Computed values

formula  space group  theory  result
Cs2CaBeF6  Fm-3m  r2SCAN0  calculated smallest direct band-gap energy E<sub>g</sub>,dir 11.08 eV; density 4.89 g/cm³; E<sub>hull</sub> (compound itself excluded from the hull) 252 meV/atom
K<sub>2</sub>Ni(SeO<sub>3</sub>)<sub>2</sub>  R-3m  r²SCAN  density 4.05 g/cm³; E<sub>hull</sub> (compound itself excluded from the hull) -14 meV/atom; cohesive energy (E<sub>coh</sub>) 3.95 eV/atom